P63/mmc Ti(0001) on I4/mmm MoSi2(110)
functional: r2SCAN+rVV10
work per unit area to separate the interface into two free surfaces: 4.69 J/m²
shortest distance across the interface: 2.44 angstrom
CPD: 0.474 eV

P4/nmm ThOSe(001) on F-43m InP(110)
functional: r2SCAN+rVV10
work per unit area to separate the interface into two free surfaces: 0.630 J/m²
shortest distance across the interface: 2.73 angstrom
interfacial dipole: 0.0906 eV

cubic Ag₂O(110) with a cubic LaAlO₃(110) overlayer
functional: r2SCAN+rVV10
work per unit area to separate the interface into two free surfaces: 1.26 J/m²
shortest distance across the interface: 2.20 angstrom
interfacial dipole: 0.317 eV

hexagonal MoSe₂(0001) with a monoclinic Ag₂SiS₃(10-1) overlayer
functional: r2SCAN+rVV10
work per unit area to separate the interface into two free surfaces: 0.228 J/m²
shortest distance across the interface: 2.83 angstrom
interfacial dipole: 0.322 eV

bcc W(111) with a cubic ZrMo₂(111) overlayer, coincidence cell 4
functional: r2SCAN+rVV10
work per unit area to separate the interface into two free surfaces: 5.29 J/m²
shortest distance across the interface: 2.45 angstrom
CPD: 0.639 eV

Fm-3m ZrO2(110) on F-43m InAs(110), fit 2
functional: r2SCAN+rVV10
work per unit area to separate the interface into two free surfaces: 0.760 J/m²
shortest distance across the interface: 2.08 angstrom
interfacial dipole: -1.58 eV

hexagonal AlN(11-20) with a rhombohedral PdCoO₂(0001) overlayer
functional: r2SCAN+rVV10
remark: this method failed a lab check: work of separation
work per unit area to separate the interface into two free surfaces: 3.55 J/m²

hexagonal MoS₂(0001) with a hexagonal Ti₂GaC(0001) overlayer
functional: r2SCAN+rVV10
remark: this method failed a lab check: work of separation
work per unit area to separate the interface into two free surfaces: 3.42 J/m²